DFT results

* ordered PdGe0.5Si0.5 (P2_1): DFT (LDA) electronic DOS in a window of about ±0.2 eV centered on the Fermi energy 0.302 states/eV per atom